Computed values

Compound & System & Theory & Remark & Result \\
\hline
the reaction SiBr2(CH3)2* → SiBr(CH3)2* + Br* on W(110) & - & optB88-vdW//rev-vdW-DF2 & not checked against measurements & reaction energy (each species adsorbed separately) 0.14 eV \\
the reaction CH2CCCCH* + O* → CHCCCCH* + OH* on Mo(110) & - & optB88-vdW//rev-vdW-DF2 & not checked against measurements & reaction energy (each species adsorbed separately) 0.73 eV \\
AlH(CH$_3$)I* → AlHI* + CH$_3$* on Al-terminated γ-TiAl(110) & - & r2SCAN+rVV10//rev-vdW-DF2 & this method puts whole depositions too far uphill; the slab's lower magnetic state isn't used & reaction energy (each species adsorbed separately) 0.41 eV \\
(001)-(2×1) surface of Si, clean away from the reaction site & reaction CH2CH(CH3)2* → H* + CH2C(CH3)2(g) (β-hydride elimination; the group's β H atom goes to a surface Si atom that is two bonds from its site) at the two atoms of one dimer (Si-CH2CH(CH3)2 and Si-H), surface cell area 2.36 nm² & rev-vdW-DF2//r2SCAN+rVV10 & not checked against measurements; a state with two lone dangling bonds may have a lower, spin-polarized form & reaction energy (to the separated products) 1.82 eV; reaction energy (to the adsorbed products, before desorption) 0.81 eV; desorption energy of the gaseous product 1.00 eV \\
NH$_3$* → NH$_2$* + H* on Ir(111) & - & optB88-vdW//rev-vdW-DF2 & not checked against measurements & reaction energy (each species adsorbed separately) 0.33 eV \\
the reaction Rh(cod)* + O* → Rh(cyclo[CH2CH2CHCHCH2CHCHCH])* + OH* on Rh(111) & cod: 1,5-cyclooctadiene & rev-vdW-DF2 & this method puts whole depositions too far uphill & reaction energy (each species adsorbed separately) 0.40 eV \\
formation of cyclo[CCHCHCHCHCH]* and OH* from C$_6$H$_6$* and O* on the (10$\bar{1}$5) surface of ruthenium & - & RPBE//rev-vdW-DF2 & not checked against measurements & reaction energy (each species adsorbed separately) 0.36 eV \\
amorphous Al$_2$O$_3$ with 7.2×10¹⁴ OH/cm² & reaction Mo(cht)(CO)3 → Mo(cht)(CO)2* + CO (Mo(cht)(CO)3 = tricarbonyl(cycloheptatriene)molybdenum) at a full inhibitor layer of (dimethylamino)trimethylsilane (bound by SiMe3(NMe2) + H* → SiC3H9* + C2H7N; 2.7 per nm²), less one molecule per cell,, 1.11 nm² surface unit cell & r2SCAN+rVV10 & not checked against measurements; one patch of a glass that a learned potential made; the slab has a lower form & reaction energy (from the separated reactants to the adsorbed products) -0.16 eV; reaction energy (from the separated reactants to the separated products) 0.13 eV \\